Simulation summary

cubic VPtSi (F-43m), lattice fixed to that of VCoSi by DFT-PBEsol -> bulk modulus B 424 GPa
Al2AsSb (Pmn21) by RPBE -> electron effective mass 0.36 mₑ
orthorhombic Fe$_2$CoPt$_3$Ni$_2$ (Pmm2), (001) plane strained biaxially by +1.5% by MACE-MPA-0 (machine-learned potential) -> mean atomic volume 13.4 Å³ per atom
monoclinic ordered Hf$_{0.5}$Zr$_{0.5}$SeTe (Pm) by PBE+D3(BJ) -> a 6.362 angstrom, lattice parameter b 3.799 angstrom, unit cell dimension c 6.578 angstrom, volumetric mass density 7.133 g/cm3, mean NN distance 2.733 angstrom, β (conventional cell) 90.02 degrees